Calculated properties

r2SCAN+rVV10 run on Ca3BiN(100) [Pm-3m] covered by GeAsSe(001) [Pnna] finished: work of separation = 1.15 J m⁻², closest atomic contact across the interface = 1.80 Å, potential step due to the interface dipole = 2.06 eV
r2SCAN+rVV10 run on GdAlO3(110) [Pnma] covered by Ta2C(0001) [P-3m1] (remark: this method failed a lab check: work of separation) finished: work of separation = 1.96 J m⁻²